Simulation summary

TaVPd2 [P4mm] / AM05 / DOS near E_F (about ±0.4 eV): 0.881 states/eV per atom / maximum local spin moment: 0.001 μ_B